[ωB97M-V//ωB97X-D3(BJ)] gas-phase dissociative electron attachment e⁻ + Ti(NH2)(NMe2)2 → Ti(NMe2)2 + NH2⁻ (remark: not checked against measurements): Eth (thermochemical, 0 K) = 3.46 eV
[r2SCAN-D4//ωB97X-D3(BJ)] the gas-phase dissociative ionization e⁻ + Re(OMe) → Re⁺ + OCH3 + 2 e⁻ (remark: not checked against measurements): Eth (thermochemical, 0 K) = 10.34 eV
[r2SCAN-D4//ωB97X-D3(BJ)] dissociation of an isolated TiO(OH)2 molecule into Ti(OH)2 and O⁻ upon capture of a free electron (remark: not checked against measurements): Eth (thermochemical, 0 K) = 5.59 eV
[CCSD(T)//ωB97X-D3(BJ)] the gas-phase dissociative electron attachment e⁻ + RhMeCl → RhMe⁻ + Cl (remark: not checked against measurements; spin-contaminated): Eth (thermochemical, 0 K) = 2.34 eV
[B2GP-PLYP-D3(BJ)//ωB97X-D3(BJ)] gas-phase ion-pair formation e⁻ + i-C3F7 → C3F6⁺ + F⁻ + e⁻, parent molecule: heptafluoroisopropyl radical (remark: not checked against measurements): Eth (thermochemical, 0 K) = 9.83 eV
[PBE0-D3(BJ)//ωB97X-D3(BJ)] Cl atom elimination from SnCl(OH) upon gas-phase electron capture to leave the Sn(OH)⁻ anion (remark: not checked against measurements): Eth (thermochemical, 0 K) = 3.24 eV
[B2GP-PLYP-D3(BJ)//ωB97X-D3(BJ)] gas-phase dissociative ionization e⁻ + SiH(NEt2)2 → SiH(NEt2) + NEt2⁺ (rearranged) + 2 e⁻ (remark: not checked against measurements): Eth (thermochemical, 0 K) = 7.27 eV
[ωB97M-V//ωB97X-D3(BJ)] gas-phase dissociative electron attachment e⁻ + HfMe3 → HfMe2⁻ + CH3 (remark: not checked against measurements): Eth (thermochemical, 0 K) = 2.74 eV
[ωB97M-V//ωB97X-D3(BJ)] dipolar dissociation (DD) channel e⁻ + Hf(OH)2 → [OH]⁻ + [Hf(OH)]⁺ + e⁻ (gas phase) (remark: not checked against measurements; spin-contaminated): Eth (thermochemical, 0 K) = 10.32 eV
[ωB97M-V//ωB97X-D3(BJ)] the gas-phase ion-pair formation e⁻ + AlCl(NMe2)2 → AlCl(NMe2)⁺ + NMe2⁻ + e⁻ (remark: not checked against measurements): Eth (thermochemical, 0 K) = 10.49 eV
[B2GP-PLYP-D3(BJ)//ωB97X-D3(BJ)] the gas-phase dissociative ionization e⁻ + Ti(vinyl)4 → Ti(vinyl)3⁺ + C2H3 + 2 e⁻ (remark: not checked against measurements): Eth (thermochemical, 0 K) = 8.79 eV
[CCSD(T)//ωB97X-D3(BJ)] dipolar dissociation (DD) channel e⁻ + Sb(SH)2 → [SH]⁻ + [Sb(SH)]⁺ + e⁻ (gas phase) (remark: not checked against measurements): Eth (thermochemical, 0 K) = 8.00 eV
[PBE0-D3(BJ)//ωB97X-D3(BJ)] the gas-phase dissociative ionization e⁻ + SnMe(OMe) → Sn(OMe)⁺ + CH3 + 2 e⁻ (remark: not checked against measurements): Eth (thermochemical, 0 K) = 8.87 eV
[PBE0-D3(BJ)//ωB97X-D3(BJ)] gas-phase ion-pair formation e⁻ + Te(SMe)2 → Te(SMe)⁺ + SMe⁻ + e⁻ (remark: not checked against measurements; a ground state's spin is unsure): Eth (thermochemical, 0 K) = 8.58 eV
[B2GP-PLYP-D3(BJ)//ωB97X-D3(BJ)] the gas-phase dissociative electron attachment e⁻ + Co(MeCp)H → CoH⁻ + MeCp (remark: not checked against measurements; a ground state's spin is unsure): Eth (thermochemical, 0 K) = 2.97 eV
[PBE0-D3(BJ)//ωB97X-D3(BJ)] gas-phase dissociative ionization e⁻ + GeMe2(SiH3) → GeMe(SiH3) + CH3⁺ + 2 e⁻ (remark: not checked against measurements): Eth (thermochemical, 0 K) = 12.30 eV
[PBE0-D3(BJ)//ωB97X-D3(BJ)] gas-phase ion-pair formation e⁻ + Ru(allyl)Br(CO)3 → Ru(allyl)(CO)3⁺ + Br⁻ + e⁻ (remark: not checked against measurements): Eth (thermochemical, 0 K) = 6.49 eV
[r2SCAN-D4//ωB97X-D3(BJ)] gas-phase dissociative electron attachment e⁻ + Me-amd → CH3NCNCH3⁻ + CH3, parent molecule: the neutral radical of the N,N'-dimethylacetamidinato ligand (remark: not checked against measurements): Eth (thermochemical, 0 K) = 1.47 eV
[ωB97M-V//ωB97X-D3(BJ)] dissociative attachment of an electron to an isolated Ga(SiH3) molecule yielding SiH3⁻ and atomic Ga (remark: not checked against measurements): Eth (thermochemical, 0 K) = 0.82 eV
[PBE0-D3(BJ)//ωB97X-D3(BJ)] gas-phase dissociative ionization e⁻ + YCl3(NCMe) → YCl3 + MeCN⁺ + 2 e⁻, NCMe: acetonitrile (remark: not checked against measurements): Eth (thermochemical, 0 K) = 13.12 eV
[ωB97M-V//ωB97X-D3(BJ)] H atom elimination from SnH3(OH) upon gas-phase electron capture to leave the SnH2(OH)⁻ anion (remark: not checked against measurements): Eth (thermochemical, 0 K) = 1.07 eV
[PBE0-D3(BJ)//ωB97X-D3(BJ)] the gas-phase dissociative ionization e⁻ + GaMe2(NEt2) → GaMe2⁺ + NEt2 + 2 e⁻ (remark: not checked against measurements): Eth (thermochemical, 0 K) = 9.13 eV
[r2SCAN-D4//ωB97X-D3(BJ)] the gas-phase dissociative electron attachment e⁻ + MoCp(CO)2 → Mo(CO)2⁻ + Cp (remark: not checked against measurements): Eth (thermochemical, 0 K) = 2.82 eV
[B2GP-PLYP-D3(BJ)//ωB97X-D3(BJ)] gas-phase dissociative electron attachment e⁻ + SiMe2(OEt) → SiMe(OEt)⁻ + CH3 (remark: not checked against measurements): Eth (thermochemical, 0 K) = 2.13 eV
[PBE0-D3(BJ)//ωB97X-D3(BJ)] I-atom loss on electron ionization of gaseous HfCl2I (products: HfCl2⁺ + I + 2 e⁻) (remark: not checked against measurements): Eth (thermochemical, 0 K) = 11.16 eV
[PBE0-D3(BJ)//ωB97X-D3(BJ)] gas-phase dissociative electron attachment e⁻ + C6F12O → i-C3F7 + CF3CF2CO⁻, parent molecule: perfluoro(2-methyl-3-pentanone) (remark: not checked against measurements): Eth (thermochemical, 0 K) = 1.46 eV
[ωB97M-V//ωB97X-D3(BJ)] gas-phase ion-pair formation e⁻ + ZnCl2(NHMe2) → ZnCl2⁻ + HNMe2⁺ + e⁻ (remark: not checked against measurements): Eth (thermochemical, 0 K) = 8.14 eV
[ωB97M-V//ωB97X-D3(BJ)] gas-phase dissociative electron attachment e⁻ + EtCHO → CH2CH2CHO⁻ + H, parent molecule: propanal (remark: not checked against measurements): Eth (thermochemical, 0 K) = 3.69 eV
[r2SCAN-D4//ωB97X-D3(BJ)] the gas-phase dissociative ionization e⁻ + c-C4H8 → C4H7⁺ (SMILES [CH]1CCC1) + H + 2 e⁻, parent molecule: cyclobutane: Eth (thermochemical, 0 K) = 10.96 eV
[B2GP-PLYP-D3(BJ)//ωB97X-D3(BJ)] gas-phase ion-pair formation e⁻ + SnEtCl3 → SnCl3⁻ + C2H5⁺ + e⁻ (remark: not checked against measurements): Eth (thermochemical, 0 K) = 6.72 eV
[CCSD(T)//ωB97X-D3(BJ)] gas-phase dissociative ionization e⁻ + Zn(MeCp) → Zn + MeCp⁺ + 2 e⁻ (remark: not checked against measurements; a ground state's spin is unsure): Eth (thermochemical, 0 K) = 8.95 eV
[CCSD(T)//ωB97X-D3(BJ)] O atom elimination from RuO3 upon gas-phase electron capture to leave the RuO2⁻ anion (remark: not checked against measurements; a large triples correction): Eth (thermochemical, 0 K) = 2.31 eV